Relaxed structures from a DFT study of the reaction Ge-H* + TiCl4 → Ge-Cl* + TiHCl3 (ligand's swap with surface hydrogen) on Ge(100)-(2×1), with one H on each dimer atom

They can include metastable forms and reference structures, such as a clean host or a free molecule. Learned potentials proposed many of the starting structures, and made any amorphous part.

A slab (4 Cl, 56 Ge, 24 H and 1 Ti atoms), relaxed in r2SCAN+rVV10 with the first 32 atoms held:
85
Lattice="11.3135 0 0 0 11.3135 0 0 0 27.5" pbc="T T F"
H 3.677 0.849 6.007
H 9.331 0.846 6
H 4.808 1.98 6.007
H 10.467 1.982 6
H 0.846 3.674 6
H 6.505 3.677 6.007
H 1.982 4.811 6
H 7.637 4.808 6.007
H 3.674 6.503 6
H 9.334 6.505 6.007
H 4.811 7.639 6
H 10.465 7.637 6.007
H 0.849 9.334 6.007
H 6.503 9.331 6
H 1.98 10.465 6.007
H 7.639 10.467 6
Ge 2.828 0 6.937
Ge 8.485 0 6.937
Ge 0 2.828 6.937
Ge 5.657 2.828 6.937
Ge 2.828 5.657 6.937
Ge 8.485 5.657 6.937
Ge 0 8.485 6.937
Ge 5.657 8.485 6.937
Ge 1.414 1.414 8.352
Ge 7.071 1.414 8.352
Ge 4.243 4.243 8.352
Ge 9.899 4.243 8.352
Ge 1.414 7.071 8.352
Ge 7.071 7.071 8.352
Ge 4.243 9.899 8.352
Ge 9.899 9.899 8.352
Ge 11.29 0.021 9.757
Ge 2.807 2.85 9.758
Ge 8.506 2.805 9.757
Ge 0.021 5.636 9.758
Ge 5.635 5.68 9.757
Ge 2.852 8.464 9.757
Ge 8.462 8.508 9.759
Ge 5.68 11.291 9.759
Ge 4.244 1.413 11.085
Ge 7.071 4.242 11.081
Ge 9.898 7.072 11.085
Ge 1.414 9.899 11.081
Ge 9.892 1.407 11.252
Ge 1.414 4.243 11.251
Ge 4.25 7.078 11.252
Ge 7.071 9.899 11.259
Ge 5.659 2.828 12.444
Ge 8.482 5.657 12.444
Ge 0 8.488 12.444
Ge 2.828 11.311 12.444
Ge 11.307 2.822 12.699
Ge 2.835 5.663 12.699
Ge 5.66 8.489 12.725
Ge 8.481 11.309 12.726
Ge 1.485 1.331 13.989
Ge 6.987 1.5 14.014
Ge 4.326 4.172 13.989
Ge 9.816 4.314 13.988
Ge 7.155 6.985 14.014
Ge 1.343 7.154 13.988
Ge 9.985 9.815 14.015
Ge 4.157 9.983 14.014
Ge 5.089 0.567 15.245
Ge 3.332 2.325 15.239
Ge 10.81 6.16 15.238
Ge 9.052 7.918 15.245
Ge 7.956 3.365 15.264
Ge 6.185 5.121 15.265
Ge 2.291 9.014 15.264
Ge 0.536 10.785 15.264
H 5.415 0.241 16.712
H 2.961 2.695 16.685
H 8.341 3.008 16.709
H 5.802 5.478 16.709
H 11.181 5.789 16.684
H 8.726 8.244 16.712
H 2.648 8.63 16.709
H 0.178 11.168 16.708
Cl 5.769 8.6 17.207
Cl 8.369 11.2 17.216
Ti 7.063 9.902 18.395
Cl 8.293 8.667 19.695
Cl 5.824 11.137 19.687

A slab (4 Cl, 56 Ge, 24 H and 1 Ti atoms), relaxed in r2SCAN+rVV10 with the first 32 atoms held:
85
Lattice="11.3135 0 0 0 11.3135 0 0 0 27.5" pbc="T T F"
H 3.677 0.849 6.007
H 9.331 0.846 6
H 4.808 1.98 6.007
H 10.467 1.982 6
H 0.846 3.674 6
H 6.505 3.677 6.007
H 1.982 4.811 6
H 7.637 4.808 6.007
H 3.674 6.503 6
H 9.334 6.505 6.007
H 4.811 7.639 6
H 10.465 7.637 6.007
H 0.849 9.334 6.007
H 6.503 9.331 6
H 1.98 10.465 6.007
H 7.639 10.467 6
Ge 2.828 0 6.937
Ge 8.485 0 6.937
Ge 0 2.828 6.937
Ge 5.657 2.828 6.937
Ge 2.828 5.657 6.937
Ge 8.485 5.657 6.937
Ge 0 8.485 6.937
Ge 5.657 8.485 6.937
Ge 1.414 1.414 8.352
Ge 7.071 1.414 8.352
Ge 4.243 4.243 8.352
Ge 9.899 4.243 8.352
Ge 1.414 7.071 8.352
Ge 7.071 7.071 8.352
Ge 4.243 9.899 8.352
Ge 9.899 9.899 8.352
Ge 11.29 0.021 9.758
Ge 8.507 2.804 9.756
Ge 2.807 2.851 9.759
Ge 0.022 5.637 9.758
Ge 5.634 5.678 9.758
Ge 2.849 8.463 9.757
Ge 8.464 8.508 9.759
Ge 5.681 11.292 9.758
Ge 4.247 1.415 11.083
Ge 7.069 4.236 11.08
Ge 9.901 7.075 11.086
Ge 1.412 9.898 11.083
Ge 9.896 1.412 11.254
Ge 1.414 4.244 11.253
Ge 4.24 7.072 11.251
Ge 7.074 9.902 11.255
Ge 8.486 5.651 12.434
Ge 2.832 11.311 12.437
Ge 5.66 2.825 12.453
Ge 11.311 8.491 12.455
Ge 8.483 0.003 12.723
Ge 11.312 2.826 12.708
Ge 2.828 5.658 12.713
Ge 5.654 8.489 12.706
Ge 1.499 1.33 13.986
Ge 6.986 1.495 14.022
Ge 4.324 4.162 14.002
Ge 9.813 4.32 13.996
Ge 7.145 6.981 13.981
Ge 1.334 7.155 14.007
Ge 9.986 9.828 14.021
Ge 4.16 9.982 13.999
Ge 9.017 7.932 15.225
Ge 5.111 0.532 15.267
Ge 3.351 2.3 15.254
Ge 7.952 3.369 15.267
Ge 6.186 5.131 15.26
Ge 10.787 6.175 15.257
Ge 2.304 9.016 15.265
Ge 0.552 10.79 15.265
H 5.452 0.151 16.716
H 2.964 2.674 16.695
H 8.337 3.017 16.713
H 5.813 5.524 16.7
H 11.146 5.803 16.705
H 8.592 8.273 16.669
H 2.69 8.641 16.706
H 0.217 11.206 16.705
Cl 8.488 11.215 17.258
Cl 10.816 8.738 18.549
Ti 8.905 9.759 18.832
Cl 7.234 8.396 19.152
Cl 9.113 10.917 20.656

A slab (4 Cl, 56 Ge, 24 H and 1 Ti atoms), relaxed in r2SCAN+rVV10 with the first 32 atoms held:
85
Lattice="11.3135 0 0 0 11.3135 0 0 0 27.5" pbc="T T F"
H 3.677 0.849 6.007
H 9.331 0.846 6
H 4.808 1.98 6.007
H 10.467 1.982 6
H 0.846 3.674 6
H 6.505 3.677 6.007
H 1.982 4.811 6
H 7.637 4.808 6.007
H 3.674 6.503 6
H 9.334 6.505 6.007
H 4.811 7.639 6
H 10.465 7.637 6.007
H 0.849 9.334 6.007
H 6.503 9.331 6
H 1.98 10.465 6.007
H 7.639 10.467 6
Ge 2.828 0 6.937
Ge 8.485 0 6.937
Ge 0 2.828 6.937
Ge 5.657 2.828 6.937
Ge 2.828 5.657 6.937
Ge 8.485 5.657 6.937
Ge 0 8.485 6.937
Ge 5.657 8.485 6.937
Ge 1.414 1.414 8.352
Ge 7.071 1.414 8.352
Ge 4.243 4.243 8.352
Ge 9.899 4.243 8.352
Ge 1.414 7.071 8.352
Ge 7.071 7.071 8.352
Ge 4.243 9.899 8.352
Ge 9.899 9.899 8.352
Ge 11.291 0.022 9.758
Ge 8.507 2.808 9.757
Ge 2.806 2.851 9.758
Ge 0.021 5.635 9.758
Ge 5.635 5.679 9.758
Ge 2.852 8.462 9.757
Ge 8.463 8.507 9.758
Ge 5.679 11.29 9.757
Ge 4.242 1.412 11.082
Ge 7.071 4.243 11.085
Ge 9.897 7.07 11.084
Ge 1.417 9.899 11.08
Ge 9.899 1.416 11.252
Ge 1.413 4.244 11.253
Ge 4.243 7.071 11.254
Ge 7.069 9.898 11.254
Ge 2.828 0 12.445
Ge 5.658 2.824 12.442
Ge 8.482 5.659 12.45
Ge 0.004 8.484 12.438
Ge 8.483 0.002 12.709
Ge 11.312 2.831 12.714
Ge 2.828 5.657 12.712
Ge 5.655 8.485 12.717
Ge 1.496 1.333 14.001
Ge 6.988 1.495 14.004
Ge 4.325 4.157 13.994
Ge 9.815 4.327 14.005
Ge 7.15 6.99 14.012
Ge 1.331 7.154 14.002
Ge 9.985 9.819 13.986
Ge 4.158 9.982 14.005
Ge 9.023 7.963 15.25
Ge 5.123 0.531 15.264
Ge 3.36 2.298 15.259
Ge 7.953 3.359 15.263
Ge 6.183 5.118 15.259
Ge 10.78 6.192 15.262
Ge 2.29 9.021 15.259
Ge 0.526 10.784 15.254
H 5.496 0.155 16.708
H 2.983 2.68 16.701
H 8.328 2.984 16.707
H 5.784 5.472 16.698
H 11.155 5.819 16.708
H 8.669 8.374 16.685
H 2.657 8.65 16.706
H 0.141 11.158 16.696
Cl 4.595 7.403 18.693
Cl 7.962 6.302 18.823
Cl 7.209 9.781 18.893
Ti 6.559 7.807 19.531
Cl 6.454 7.74 21.699

A molecule (3 Cl, 1 H and 1 Ti atoms), relaxed in r2SCAN+rVV10:
5
pbc="F F F"
H 0.135 -0.476 -1.563
Ti -0.003 0.01 0.034
Cl 2.051 0.397 0.616
Cl -1.264 1.771 -0.088
Cl -0.919 -1.702 1.001
